We ran rev-vdW-DF2 on SiCl3F adsorbed on Si-terminated MnP-type RhSi(011) (axes b < a < c) and found that its F-Si bond length within the adsorbate is 1.59 Å and its Si-Cl bond length within the adsorbate is 2.03 Å.